Relaxed structures from a DFT study of these cases:
- (cyclopentadienyl)tris(dimethylamido)hafnium adsorbed on a full inhibitor layer of (dimethylamino)dimethyl(octyl)silane (bound by SiMe2(nOct)(NMe2) → SiC11H26N* + CH3*; 1.3 per nm²) on bare W(110)
- the reaction HfCp(NMe2)3 → C11H22HfN3* + H* (by C-H scission; HfCp(NMe2)3 = (cyclopentadienyl)tris(dimethylamido)hafnium) at a full inhibitor layer of (dimethylamino)dimethyl(octyl)silane (bound by SiMe2(nOct)(NMe2) → SiC11H26N* + CH3*; 1.3 per nm²) on bare W(110)
- the reaction HfCp(NMe2)3 → Hf(C5H5)(NMe2)2* + NMe2* (HfCp(NMe2)3 = (cyclopentadienyl)tris(dimethylamido)hafnium) at a full inhibitor layer of (dimethylamino)dimethyl(octyl)silane (bound by SiMe2(nOct)(NMe2) → SiC11H26N* + CH3*; 1.3 per nm²) on bare W(110)
- the reaction [C11H26NSi]* + HfCp(NMe2)3 → NMe2* + [C11H26NSi]Hf(C5H5)(NMe2)2* (HfCp(NMe2)3 = (cyclopentadienyl)tris(dimethylamido)hafnium) at a full inhibitor layer of (dimethylamino)dimethyl(octyl)silane (bound by SiMe2(nOct)(NMe2) → SiC11H26N* + CH3*; 1.3 per nm²) on bare W(110)
- (cyclopentadienyl)tris(dimethylamido)hafnium adsorbed on a full inhibitor layer of (dimethylamino)dimethyl(octyl)silane (bound by SiMe2(nOct)(NMe2) → SiC11H26N* + CH3*; 1.3 per nm²), less one molecule per cell, on bare W(110)
- the reaction HfCp(NMe2)3 → C11H22HfN3* + H* (by C-H scission; HfCp(NMe2)3 = (cyclopentadienyl)tris(dimethylamido)hafnium) at a full inhibitor layer of (dimethylamino)dimethyl(octyl)silane (bound by SiMe2(nOct)(NMe2) → SiC11H26N* + CH3*; 1.3 per nm²), less one molecule per cell, on bare W(110)

They can include metastable forms and reference structures, such as a clean host or a free molecule. Learned potentials proposed many of the starting structures, and made any amorphous part.

A slab (C35H81HfN5Si2W84), relaxed in r2SCAN+rVV10 with the first 42 atoms held:
208
Lattice="12.9382 0 0 -5.9863 11.47 0 0 0 30" pbc="T T F"
W 3.862 0.273 6
W 11.586 0.819 6
W 6.373 1.365 6
W 1.159 1.912 6
W 8.883 2.458 6
W 3.669 3.004 6
W -1.545 3.55 6
W 6.179 4.096 6
W 0.965 4.643 6
W 8.69 5.189 6
W 3.476 5.735 6
W -1.738 6.281 6
W 5.986 6.827 6
W 0.772 7.374 6
W 8.497 7.92 6
W 3.283 8.466 6
W -1.931 9.012 6
W 5.793 9.558 6
W 0.579 10.104 6
W -4.635 10.651 6
W 3.09 11.197 6
W 0 0 8.235
W 7.724 0.546 8.235
W 2.51 1.092 8.235
W 10.235 1.639 8.235
W 5.021 2.185 8.235
W -0.193 2.731 8.235
W 7.531 3.277 8.235
W 2.317 3.823 8.235
W 10.042 4.37 8.235
W 4.828 4.916 8.235
W -0.386 5.462 8.235
W 7.338 6.008 8.235
W 2.124 6.554 8.235
W -3.09 7.101 8.235
W 4.635 7.647 8.235
W -0.579 8.193 8.235
W 7.145 8.739 8.235
W 1.931 9.285 8.235
W -3.283 9.832 8.235
W 4.441 10.378 8.235
W -0.772 10.924 8.235
W 3.864 0.28 10.478
W 11.582 0.823 10.478
W 6.384 1.352 10.465
W 1.162 1.922 10.458
W 8.89 2.464 10.48
W 3.666 3.025 10.47
W -1.534 3.567 10.483
W 6.176 4.089 10.486
W 0.959 4.641 10.478
W 8.672 5.189 10.458
W 3.476 5.739 10.469
W -1.744 6.277 10.474
W 5.979 6.817 10.49
W 0.761 7.359 10.482
W 8.505 7.92 10.462
W 3.283 8.474 10.475
W -1.928 9.025 10.472
W 5.793 9.558 10.468
W 0.587 10.101 10.468
W -4.632 10.652 10.473
W 3.089 11.204 10.468
W 0.019 0.017 12.599
W 7.709 0.523 12.625
W 2.546 1.103 12.642
W 10.259 1.627 12.637
W 5.031 2.228 12.641
W 2.372 3.839 12.599
W 7.391 6.006 12.609
W 2.147 6.571 12.618
W -3.086 7.119 12.611
W 4.614 7.642 12.627
W -0.597 8.222 12.615
W 1.9 9.276 12.629
W -3.313 9.823 12.647
W -0.153 2.735 12.691
W 7.581 3.265 12.663
W 10.069 4.352 12.669
W 7.133 8.766 12.662
W 4.457 10.392 12.66
W -0.787 10.954 12.687
W 4.877 4.936 12.826
W -0.4 5.506 12.784
C 5.361 8.933 14.326
C -2.55 11.09 14.358
H 0.45 2.227 14.606
H 2.986 0.591 14.712
H 6.411 8.975 14.724
H 4.913 9.911 14.685
Si -1.485 4.05 14.835
H -1.495 11.127 14.751
Si 5.592 3.137 14.928
H 8.139 3.32 14.863
H 4.842 8.167 14.93
H 7.235 0.755 15.029
H 7.383 5.491 14.986
N -0.462 5.628 15.026
H -3.051 10.304 14.958
N 5.314 4.977 15.078
H -5.746 11.346 15.105
H -2.237 6.772 15.227
H 1.417 4.756 15.327
C -0.269 2.657 15.365
H -0.722 7.698 15.367
C 7.375 2.861 15.545
H 1.372 6.51 15.545
H 6.292 6.81 15.484
H 11.163 1.099 15.622
H 8.827 1.265 15.565
C 6.475 5.738 15.561
C -1.215 6.745 15.615
H 3.308 4.749 15.663
C 0.821 5.575 15.723
C 7.759 1.4 15.77
H 3.917 6.397 15.773
C 4.174 5.346 15.929
H 3.412 2.579 16.006
H 0.447 3.15 16.032
H 7.951 9.142 16.039
C 0.154 0.301 16.128
C 12.088 1.445 16.103
H 2.679 8.424 16.11
H 3.426 10.7 16.181
H 1.156 0.701 16.338
H 4.6 1.323 16.322
C 4.459 2.404 16.268
C 10.378 4.119 16.4
H 9.607 4.888 16.354
H 0.944 10.357 16.422
H 7.533 3.437 16.468
H 9.89 3.155 16.555
H 6.688 5.499 16.613
H -1.254 6.647 16.709
H 0.677 5.449 16.805
H 5.837 10.198 16.886
H 4.417 5.183 16.987
H 8.893 7.015 16.969
H 4.169 8.507 17.042
H 11.829 1.736 17.128
C 3.105 8.777 17.06
C 7.896 9.567 17.051
C 2.986 10.299 17.101
C 6.817 10.639 17.1
C 7.424 0.849 17.156
H -4.065 10.037 17.217
C 1.552 10.799 17.225
H 4.652 2.818 17.265
H -1.912 4.314 17.264
H 6.411 1.148 17.437
H 1.867 2.224 17.703
H 8.094 1.308 17.896
H 6.761 7.934 17.884
H 3.581 10.707 17.928
C 8.855 7.429 17.984
H 2.622 6.965 18.094
H -3.13 7.954 18.128
C 7.72 8.442 18.057
H 6.748 11.047 18.118
H 2.458 4.771 18.225
C 2.444 8.038 18.221
H 1.357 8.168 18.177
H 1.122 10.448 18.17
H -1.65 11.07 18.237
H 2.744 0.363 18.284
C 1.638 2.744 18.619
H 6.578 3.751 18.573
C 1.945 4.096 18.891
H 9.542 5.59 18.929
H 7.79 5.758 18.85
C -2.47 11.383 18.905
H 5.211 5.8 18.955
C 8.722 6.307 19.001
H 7.664 8.858 19.072
H -2.884 10.464 19.352
H 6.306 2.345 19.607
C 6.285 3.435 19.588
H 4.053 8.378 19.637
C 2.964 8.477 19.584
C 1.008 2.195 19.764
H 2.72 9.522 19.789
N 3.979 0.832 19.921
H 0.67 1.175 19.873
N 4.975 3.936 19.948
C 4.958 5.382 19.944
H 8.707 6.702 20.02
H -0.096 11.404 20.097
C 1.512 4.384 20.206
H 3.978 5.77 20.227
H 7.061 3.808 20.274
Hf 3.407 2.726 20.447
H 2.534 7.879 20.39
C 5.017 0.193 20.717
C 0.93 3.209 20.744
H 1.607 5.332 20.717
H 5.693 5.794 20.654
H -1.331 10.728 21.172
H 5.357 0.851 21.52
H 0.513 3.108 21.734
N 3.625 2.679 22.475
H 2.199 1.139 22.609
H 5.083 4.16 22.711
C 2.804 1.78 23.258
C 4.452 3.511 23.319
H 3.419 1.117 23.885
H 2.117 2.319 23.93
H 5.108 2.902 23.961
H 3.85 4.146 23.989

A slab (C35H81HfN5Si2W84), relaxed in r2SCAN+rVV10 with the first 42 atoms held:
208
Lattice="12.9382 0 0 -5.9863 11.47 0 0 0 30" pbc="T T F"
W 3.862 0.273 6
W 11.586 0.819 6
W 6.373 1.365 6
W 1.159 1.912 6
W 8.883 2.458 6
W 3.669 3.004 6
W -1.545 3.55 6
W 6.179 4.096 6
W 0.965 4.643 6
W 8.69 5.189 6
W 3.476 5.735 6
W -1.738 6.281 6
W 5.986 6.827 6
W 0.772 7.374 6
W 8.497 7.92 6
W 3.283 8.466 6
W -1.931 9.012 6
W 5.793 9.558 6
W 0.579 10.104 6
W -4.635 10.651 6
W 3.09 11.197 6
W 0 0 8.235
W 7.724 0.546 8.235
W 2.51 1.092 8.235
W 10.235 1.639 8.235
W 5.021 2.185 8.235
W -0.193 2.731 8.235
W 7.531 3.277 8.235
W 2.317 3.823 8.235
W 10.042 4.37 8.235
W 4.828 4.916 8.235
W -0.386 5.462 8.235
W 7.338 6.008 8.235
W 2.124 6.554 8.235
W -3.09 7.101 8.235
W 4.635 7.647 8.235
W -0.579 8.193 8.235
W 7.145 8.739 8.235
W 1.931 9.285 8.235
W -3.283 9.832 8.235
W 4.441 10.378 8.235
W -0.772 10.924 8.235
W 3.863 0.278 10.475
W 11.582 0.823 10.476
W 6.385 1.355 10.468
W 1.161 1.922 10.457
W 8.89 2.465 10.48
W 3.665 3.023 10.468
W -1.534 3.566 10.484
W 6.176 4.089 10.486
W 0.96 4.641 10.476
W 8.67 5.187 10.46
W 3.476 5.74 10.469
W -1.745 6.277 10.473
W 5.979 6.818 10.491
W 0.761 7.359 10.481
W 8.505 7.921 10.463
W 3.284 8.474 10.474
W -1.927 9.025 10.473
W 5.793 9.557 10.469
W 0.586 10.101 10.466
W -4.632 10.652 10.473
W 3.088 11.204 10.466
W 0.02 0.018 12.597
W 7.713 0.519 12.62
W 2.545 1.098 12.645
W 10.263 1.624 12.636
W 5.03 2.221 12.63
W 2.373 3.835 12.597
W 7.388 6.007 12.608
W 2.148 6.57 12.616
W -3.086 7.118 12.61
W 4.613 7.643 12.631
W -0.597 8.221 12.613
W 1.901 9.275 12.626
W -0.151 2.733 12.687
W 7.583 3.262 12.687
W 10.078 4.35 12.673
W 7.132 8.77 12.665
W -3.315 9.823 12.651
W 4.459 10.392 12.657
W -0.787 10.951 12.685
W 4.874 4.939 12.82
W -0.394 5.506 12.776
C 5.358 8.936 14.334
C -2.551 11.086 14.365
H 0.425 2.239 14.636
H 2.984 0.586 14.721
H 6.407 8.972 14.74
H 4.911 9.914 14.688
H 8.278 3.351 14.756
H -1.494 11.123 14.753
Si 5.684 3.156 14.875
Si -1.483 4.083 14.854
H 4.824 8.17 14.93
H 7.361 5.561 14.987
N -0.437 5.651 15.01
H -3.049 10.3 14.968
H 7.265 0.793 15.128
N 5.315 4.963 15.073
H -2.197 6.817 15.23
H 1.433 4.757 15.306
H -0.669 7.733 15.305
H -5.606 11.448 15.257
C -0.278 2.686 15.397
C 7.489 2.933 15.446
H 8.901 1.304 15.483
H 1.416 6.513 15.489
H 6.219 6.828 15.497
H 11.184 1.1 15.649
C 6.443 5.765 15.563
C -1.165 6.789 15.589
H 3.338 4.6 15.684
C 0.853 5.59 15.693
C 7.856 1.484 15.766
H 3.845 6.285 15.812
C 4.168 5.248 15.947
H 3.598 2.375 15.984
H 3.198 10.595 15.999
H 0.446 3.181 16.055
C 12.077 1.488 16.157
C 4.66 2.315 16.23
H 8.049 9.282 16.19
C 0.169 0.372 16.271
H 4.923 1.258 16.284
H 7.642 3.569 16.326
C 10.403 4.202 16.435
H 9.641 4.981 16.385
H 2.289 8.414 16.486
H 1.126 0.795 16.611
H 9.905 3.249 16.618
H 6.665 5.524 16.611
H -1.172 6.722 16.685
H 0.722 5.487 16.779
H 5.801 10.235 16.827
H 0.835 10.598 16.79
H 4.438 5.079 16.997
H 8.675 7.003 16.965
H 3.969 8.479 16.995
C 2.96 10.373 17.046
C 7.635 1.074 17.222
H 11.764 1.81 17.157
H 4.824 2.756 17.221
C 2.965 8.858 17.228
C 7.823 9.608 17.216
C 6.741 10.68 17.174
H -1.872 4.405 17.285
C 1.636 11.031 17.408
H 6.691 1.488 17.583
H 2.14 2.599 17.607
H -4.188 10.05 17.599
H 3.756 10.831 17.646
H 6.485 7.999 17.671
H 8.422 1.519 17.846
C 8.487 7.277 18.011
C 7.441 8.389 18.044
H -2.619 8.453 18.146
H 6.542 11.048 18.19
H 3.029 0.628 18.294
H 2.549 5.155 18.266
H -1.376 11.314 18.32
H 1.382 10.802 18.448
C 1.878 3.055 18.549
H 6.764 4.163 18.462
H 8.081 6.383 18.496
H 2.638 7.281 18.642
C 2.581 8.374 18.626
H -2.457 6.796 18.724
C -3.134 7.652 18.681
H 5.292 6.179 18.818
H 1.535 8.62 18.835
C 2.092 4.408 18.895
C 3.786 0.205 18.954
H 7.26 8.689 19.085
H 6.555 2.777 19.539
C 6.488 3.865 19.488
H 4.529 8.737 19.506
H -2.63 10.791 19.451
H 1.017 1.361 19.713
C 1.287 2.406 19.66
H -3.303 7.993 19.707
C 3.476 8.943 19.72
N 5.16 4.322 19.843
C 5.093 5.766 19.821
H 3.365 10.026 19.805
N 4.25 1.178 19.92
H 6.183 0.33 20.109
H 4.111 6.123 20.137
H 7.251 4.289 20.159
C 1.644 4.597 20.223
Hf 3.641 3.072 20.399
H 5.838 6.213 20.498
C 5.311 0.592 20.727
C 1.144 3.357 20.694
H 3.242 8.512 20.696
H 1.681 5.519 20.785
H -1.012 11.138 21.221
H 5.643 1.286 21.503
H 0.739 3.174 21.678
N 3.909 3.088 22.423
H 2.584 1.466 22.635
H 5.282 4.658 22.586
C 3.159 2.167 23.25
C 4.708 3.986 23.225
H 3.826 1.566 23.886
H 2.452 2.685 23.918
H 5.417 3.432 23.859
H 4.089 4.598 23.899

A slab (C24H58N2Si2W84), relaxed in r2SCAN+rVV10 with the first 42 atoms held:
170
Lattice="12.9382 0 0 -5.9863 11.47 0 0 0 27.5" pbc="T T F"
W 3.862 0.273 6
W 11.586 0.819 6
W 6.373 1.365 6
W 1.159 1.912 6
W 8.883 2.458 6
W 3.669 3.004 6
W -1.545 3.55 6
W 6.179 4.096 6
W 0.965 4.643 6
W 8.69 5.189 6
W 3.476 5.735 6
W -1.738 6.281 6
W 5.986 6.827 6
W 0.772 7.374 6
W 8.497 7.92 6
W 3.283 8.466 6
W -1.931 9.012 6
W 5.793 9.558 6
W 0.579 10.104 6
W -4.635 10.651 6
W 3.09 11.197 6
W 0 0 8.235
W 7.724 0.546 8.235
W 2.51 1.092 8.235
W 10.235 1.639 8.235
W 5.021 2.185 8.235
W -0.193 2.731 8.235
W 7.531 3.277 8.235
W 2.317 3.823 8.235
W 10.042 4.37 8.235
W 4.828 4.916 8.235
W -0.386 5.462 8.235
W 7.338 6.008 8.235
W 2.124 6.554 8.235
W -3.09 7.101 8.235
W 4.635 7.647 8.235
W -0.579 8.193 8.235
W 7.145 8.739 8.235
W 1.931 9.285 8.235
W -3.283 9.832 8.235
W 4.441 10.378 8.235
W -0.772 10.924 8.235
W 3.865 0.281 10.481
W 11.582 0.823 10.476
W 6.383 1.347 10.458
W 1.162 1.923 10.458
W 8.89 2.464 10.474
W 3.666 3.025 10.473
W -1.534 3.567 10.484
W 6.174 4.089 10.484
W 0.959 4.641 10.48
W 8.675 5.192 10.454
W 3.476 5.739 10.471
W -1.744 6.278 10.473
W 5.977 6.815 10.495
W 0.762 7.359 10.48
W 8.503 7.919 10.465
W 3.284 8.474 10.475
W -1.927 9.026 10.472
W 5.793 9.556 10.469
W 0.586 10.102 10.467
W -4.632 10.652 10.472
W 3.09 11.203 10.466
W 0.016 0.017 12.592
W 7.707 0.531 12.622
W 2.545 1.103 12.642
W 10.255 1.628 12.641
W 7.584 3.262 12.621
W 2.372 3.836 12.602
W 7.396 5.998 12.615
W 2.148 6.573 12.614
W -3.082 7.119 12.611
W 4.616 7.646 12.635
W -0.599 8.224 12.613
W 1.897 9.279 12.625
W -3.315 9.822 12.65
W 5.042 2.23 12.659
W -0.152 2.732 12.69
W 10.071 4.351 12.667
W 7.129 8.768 12.665
W 4.457 10.391 12.66
W -0.791 10.958 12.691
W 4.875 4.928 12.838
W -0.401 5.504 12.786
C 5.349 8.937 14.347
C -2.566 11.089 14.363
H 0.431 2.212 14.632
H 2.953 0.584 14.713
H 6.408 9.002 14.721
H 4.901 9.927 14.68
Si -1.47 4.05 14.838
H -1.517 11.133 14.766
H 7.506 0.766 14.896
H 7.425 5.331 14.887
Si 5.462 3.09 15.005
N -0.441 5.62 15.034
H 4.853 8.2 15.001
H -3.072 10.297 14.953
N 5.329 4.97 15.079
H 7.948 3.221 15.167
H -2.206 6.774 15.249
H -5.617 11.416 15.238
H 1.448 4.75 15.28
C -0.272 2.657 15.396
H 6.444 6.741 15.386
H -0.686 7.69 15.391
C 6.559 5.662 15.49
H 1.4 6.5 15.528
H 11.183 1.076 15.618
C -1.183 6.738 15.634
H 3.329 4.96 15.739
C 0.858 5.56 15.704
C 7.174 2.714 15.775
H 4.102 6.536 15.786
C 7.608 1.253 15.89
H 3.168 2.832 16.019
C 4.258 5.468 15.959
H 8.682 1.204 16.113
C 12.072 1.456 16.141
H 0.457 3.142 16.056
H 7.936 9.188 16.108
C 0.166 0.34 16.253
C 4.182 2.539 16.3
C 10.323 4.141 16.35
H 9.556 4.908 16.252
H 4.183 1.452 16.378
H 9.826 3.18 16.484
H 6.809 5.437 16.535
H 5.805 0.29 16.57
H 1.123 0.767 16.588
H -1.221 6.633 16.727
H 7.246 3.202 16.757
H 0.745 5.416 16.789
H 1.274 10.821 16.793
C 6.853 0.366 16.873
H 5.779 10.232 16.868
H 4.52 5.311 17.014
H 8.695 6.946 16.973
H 11.747 1.769 17.139
C 7.809 9.553 17.137
H -2.019 4.345 17.248
C 6.75 10.649 17.163
H 4.407 2.936 17.295
H -4.157 9.987 17.408
H 6.55 7.928 17.775
C 8.599 7.308 18.004
C 7.514 8.376 18.053
H -3.374 7.768 18.248
H 6.624 11.014 18.191
H -1.679 11.324 18.236
C 6.951 0.823 18.325
H 6.573 1.848 18.423
H 8.01 0.86 18.605
H 7.368 5.676 18.738
H 9.101 5.37 18.863
C 8.335 6.143 18.948
H 7.398 8.732 19.084
H 0.476 10.349 19.124
C 4.677 0.085 19.242
C 0.206 11.397 19.304
H 4.423 1.137 19.421
H -4.014 10.889 19.359
H 8.31 6.483 19.987
H -1.904 9.629 19.995
H 6.518 0.154 20.325
C -2.047 10.684 20.254
C -3.534 11.003 20.333
H 2.294 0.564 20.656
H -4.052 10.35 21.038
H -1.593 10.819 21.242

A slab (C35H81HfN5Si2W84), relaxed in r2SCAN+rVV10 with the first 42 atoms held:
208
Lattice="12.9382 0 0 -5.9863 11.47 0 0 0 30" pbc="T T F"
W 3.862 0.273 6
W 11.586 0.819 6
W 6.373 1.365 6
W 1.159 1.912 6
W 8.883 2.458 6
W 3.669 3.004 6
W -1.545 3.55 6
W 6.179 4.096 6
W 0.965 4.643 6
W 8.69 5.189 6
W 3.476 5.735 6
W -1.738 6.281 6
W 5.986 6.827 6
W 0.772 7.374 6
W 8.497 7.92 6
W 3.283 8.466 6
W -1.931 9.012 6
W 5.793 9.558 6
W 0.579 10.104 6
W -4.635 10.651 6
W 3.09 11.197 6
W 0 0 8.235
W 7.724 0.546 8.235
W 2.51 1.092 8.235
W 10.235 1.639 8.235
W 5.021 2.185 8.235
W -0.193 2.731 8.235
W 7.531 3.277 8.235
W 2.317 3.823 8.235
W 10.042 4.37 8.235
W 4.828 4.916 8.235
W -0.386 5.462 8.235
W 7.338 6.008 8.235
W 2.124 6.554 8.235
W -3.09 7.101 8.235
W 4.635 7.647 8.235
W -0.579 8.193 8.235
W 7.145 8.739 8.235
W 1.931 9.285 8.235
W -3.283 9.832 8.235
W 4.441 10.378 8.235
W -0.772 10.924 8.235
W 8.672 5.194 10.437
W 3.869 0.289 10.479
W 11.586 0.823 10.468
W 6.385 1.341 10.46
W 1.165 1.927 10.466
W 8.888 2.455 10.461
W 3.673 3.025 10.479
W -1.532 3.564 10.482
W 6.172 4.086 10.467
W 0.957 4.64 10.489
W 3.469 5.74 10.472
W -1.741 6.275 10.473
W 5.977 6.818 10.484
W 0.775 7.375 10.502
W 8.507 7.918 10.453
W 3.29 8.477 10.479
W -1.924 9.023 10.469
W 5.8 9.56 10.465
W 0.589 10.098 10.485
W -4.627 10.655 10.469
W 3.082 11.181 10.491
W 0.028 0.034 12.597
W 7.698 0.57 12.624
W 2.544 1.094 12.639
W 10.242 1.633 12.637
W 7.56 3.274 12.604
W 2.357 3.844 12.634
W 10.025 4.347 12.626
W 7.387 5.99 12.594
W 2.13 6.575 12.618
W -3.092 7.12 12.61
W 4.631 7.633 12.615
W -0.628 8.208 12.609
W 7.145 8.759 12.642
W -3.323 9.818 12.641
W 5.046 2.235 12.678
W -0.18 2.735 12.686
W 4.496 10.416 12.654
W -0.815 10.984 12.704
W 4.872 4.954 12.789
W -0.435 5.518 12.802
W 1.92 9.258 12.867
H 0.007 9.582 13.755
C 5.491 8.913 14.316
H 3.121 9.737 14.38
C -2.581 11.056 14.383
H 0.363 2.244 14.646
H 6.533 8.871 14.733
H 5.1 9.893 14.709
H 2.914 0.516 14.757
Si -1.623 3.97 14.802
H -1.528 11.133 14.772
H 2.212 3.756 14.859
H 4.92 8.132 14.855
H 7.064 0.339 14.978
Si 4.683 3.163 15.014
N 5.117 4.995 15.033
H -2.709 6.505 15.016
H -3.045 10.229 14.959
H 8.85 0.414 15.141
H 7.187 4.512 15.113
N -0.778 5.621 15.066
H 6.822 6.255 15.108
C 2.216 9.321 15.068
H -5.719 11.38 15.221
H -1.364 7.634 15.337
C -0.361 2.667 15.401
C 6.492 5.268 15.484
H 3.224 5.819 15.474
C -1.744 6.624 15.529
H 2.522 8.351 15.462
H 2.458 2.227 15.649
C 2.876 3.228 15.577
H 1.184 5.096 15.599
C 7.916 0.144 15.669
H 11.117 1.069 15.663
H 0.774 6.801 15.812
C 0.402 5.774 15.915
C 4.229 5.788 15.889
H 4.606 6.808 15.958
H 0.33 3.202 16.061
H 9.263 4.674 16.098
N 1.976 10.226 16.097
C 0.114 0.331 16.234
C 12.023 1.452 16.153
H 9.548 2.938 16.198
C 10.037 3.916 16.217
H 8.016 9.26 16.2
H 6.692 2.574 16.32
H 1.087 0.748 16.518
H 7.795 0.815 16.519
H 2.705 3.728 16.536
H 5.346 0.475 16.621
C 5.631 2.619 16.588
H 6.555 5.291 16.579
H -1.926 6.507 16.606
H -0.601 9.413 16.565
H 4.208 5.388 16.912
H 5.759 10.234 16.908
H 0.159 5.589 16.973
H 8.61 6.94 17.003
H 4.404 8.531 17.099
H 3.119 1.097 17.167
H 11.731 1.762 17.163
H 10.52 4.052 17.194
C 7.798 9.59 17.227
C 6.723 10.672 17.192
C 5.257 1.321 17.311
H 5.556 3.452 17.301
H 2.264 6.931 17.442
C -1.043 9.292 17.558
H -1.97 9.883 17.585
H -4.207 10.033 17.598
H 6.485 7.958 17.726
H -1.326 8.238 17.68
H 10.025 0.43 17.959
C 3.867 1.248 17.951
C 8.488 7.276 18.04
C 3.818 8.435 17.999
H 6.005 1.139 18.086
H 1.433 2.238 18.082
C 7.437 8.377 18.074
C 2.683 7.605 18.173
Hf 1.855 9.993 18.198
H 6.587 11.086 18.202
H 3.721 3.376 18.304
H -3.479 7.687 18.341
H 9.389 1.999 18.447
H 3.828 0.343 18.566
H -0.524 3.535 18.587
N -0.113 9.697 18.59
H 7.141 5.703 18.694
C 9.503 0.952 18.768
C 3.438 2.443 18.802
H 8.847 5.273 18.817
H 1.736 4.598 18.858
C 8.135 6.093 18.933
N 8.218 0.344 19.034
C 1.928 2.467 19.034
H 7.262 8.689 19.112
H -0.432 5.949 19.219
C 4.019 9.161 19.191
H 4.797 9.887 19.367
C 1.383 3.802 19.529
C 2.181 7.823 19.476
H 10.167 0.946 19.649
C -0.142 3.828 19.572
H 1.636 1.663 19.721
H 7.345 2.098 19.817
H 3.975 2.444 19.758
H 1.318 7.343 19.911
C -0.662 9.473 19.907
H -1.809 5.166 19.993
C -0.718 5.186 19.951
H 8.122 6.388 19.985
H -0.973 8.425 20.05
C 7.507 1.041 20.081
C 3 8.79 20.102
H -1.55 10.099 20.082
H 6.526 0.591 20.249
H -0.499 3.065 20.272
H 1.79 4.042 20.518
H 0.066 9.715 20.686
H -0.353 5.513 20.929
H 8.06 1.027 21.034
H 2.874 9.181 21.101

A slab (C24H58N2Si2W84), relaxed in r2SCAN+rVV10 with the first 42 atoms held:
170
Lattice="12.9382 0 0 -5.9863 11.47 0 0 0 27.5" pbc="T T F"
W 3.862 0.273 6
W 11.586 0.819 6
W 6.373 1.365 6
W 1.159 1.912 6
W 8.883 2.458 6
W 3.669 3.004 6
W -1.545 3.55 6
W 6.179 4.096 6
W 0.965 4.643 6
W 8.69 5.189 6
W 3.476 5.735 6
W -1.738 6.281 6
W 5.986 6.827 6
W 0.772 7.374 6
W 8.497 7.92 6
W 3.283 8.466 6
W -1.931 9.012 6
W 5.793 9.558 6
W 0.579 10.104 6
W -4.635 10.651 6
W 3.09 11.197 6
W 0 0 8.235
W 7.724 0.546 8.235
W 2.51 1.092 8.235
W 10.235 1.639 8.235
W 5.021 2.185 8.235
W -0.193 2.731 8.235
W 7.531 3.277 8.235
W 2.317 3.823 8.235
W 10.042 4.37 8.235
W 4.828 4.916 8.235
W -0.386 5.462 8.235
W 7.338 6.008 8.235
W 2.124 6.554 8.235
W -3.09 7.101 8.235
W 4.635 7.647 8.235
W -0.579 8.193 8.235
W 7.145 8.739 8.235
W 1.931 9.285 8.235
W -3.283 9.832 8.235
W 4.441 10.378 8.235
W -0.772 10.924 8.235
W 3.865 0.281 10.482
W 11.594 0.833 10.483
W 6.377 1.352 10.464
W 1.161 1.911 10.469
W 8.883 2.462 10.47
W 3.67 3.02 10.479
W -1.549 3.546 10.477
W 6.177 4.086 10.499
W 0.959 4.63 10.475
W 8.688 5.188 10.475
W 3.478 5.736 10.472
W -1.738 6.288 10.464
W 5.978 6.803 10.479
W 0.773 7.377 10.475
W 8.492 7.924 10.465
W 3.282 8.465 10.476
W -1.927 9.019 10.477
W 5.794 9.559 10.469
W 0.576 10.098 10.458
W -4.622 10.652 10.458
W 3.091 11.193 10.472
W 7.679 0.542 12.594
W 2.561 1.106 12.647
W 7.557 3.285 12.646
W 2.358 3.82 12.613
W 10.048 4.396 12.61
W -0.396 5.482 12.609
W 7.353 6.037 12.627
W 2.1 6.515 12.629
W -3.075 7.122 12.629
W 4.592 7.655 12.636
W -0.573 8.179 12.645
W 7.146 8.767 12.613
W -3.302 9.818 12.646
W 4.449 10.388 12.641
W 6.939 11.46 12.647
W 10.201 1.652 12.687
W 5.075 2.237 12.697
W 1.915 9.26 12.655
W -0.773 10.931 12.665
W -0.19 2.75 12.758
W 4.834 4.939 12.835
C 3.657 9.114 14.345
C -2.52 11.062 14.355
H 3.028 0.557 14.725
H 9.39 1.621 14.698
H 4.126 8.14 14.679
H 2.602 9.048 14.733
H -1.464 11.087 14.743
Si 12.021 1.156 14.786
H 7.304 5.621 14.857
H -3.02 10.268 14.948
N -0.271 2.897 15.016
Si 5.667 3.206 15.019
H 4.153 9.872 14.974
N 5.262 5.03 15.078
H 10.801 3.896 15.171
H 1.685 2.221 15.321
H 6.153 6.938 15.258
C 10.224 1.307 15.377
H 1.47 3.975 15.44
H -0.711 4.916 15.431
C 6.396 5.889 15.438
H 8.133 3.598 15.556
C -1.136 3.92 15.611
C 1.025 3.002 15.686
H 3.285 4.744 15.749
H 6.426 9.657 15.728
H 9.895 0.349 15.783
H 3.825 6.42 15.758
H 7.588 1.97 15.866
H 3.475 2.328 15.921
H 1.005 0.204 16.024
C 7.308 3.021 15.996
C 4.133 5.39 15.954
C -0.07 0.24 16.23
H 10.194 2.054 16.174
C 4.5 2.38 16.27
H 4.855 1.359 16.435
H 6.684 5.761 16.486
C 6.413 10.312 16.611
H -1.216 3.77 16.697
H 0.926 2.921 16.778
H 4.416 5.297 17.01
H 5.374 10.34 16.966
H -0.196 0.906 17.097
H 4.512 2.896 17.233
H -4.634 9.572 17.266
H 6.585 7.707 17.447
C 7.192 3.334 17.501
H 9.271 3.904 17.58
H 6.647 4.27 17.656
C 7.306 9.713 17.695
H 9.105 1.363 17.886
H 8.813 6.486 17.892
H 6.581 2.564 17.981
H -3.386 8.053 18.139
C 8.533 3.421 18.234
H -1.883 5.344 18.332
C 6.785 8.402 18.268
H 7.424 10.436 18.512
H 11.129 2.689 18.622
H -1.125 6.917 18.555
C 9.075 2.078 18.714
C 9.037 7.24 18.66
H 5.819 8.59 18.75
H 11.291 0.271 18.893
H 0.82 1.33 19.062
H 8.432 4.078 19.106
C -1.665 6.118 19.07
C 10.458 2.202 19.34
C 7.732 7.744 19.269
H 8.38 1.657 19.451
C -2.951 6.645 19.692
C 11.057 0.871 19.781
H 0.2 2.823 19.768
H -0.997 5.688 19.819
H 7.223 6.902 19.752
C 0.501 1.799 19.996
H 7.96 8.459 20.07
H 10.403 2.883 20.2
H 9.48 5.839 20.234
H 10.302 0.305 20.339
H -2.716 7.41 20.44
C 12.306 1.014 20.65
H 1.37 1.853 20.654
H 12.666 0.017 20.922
H 12.026 1.503 21.59
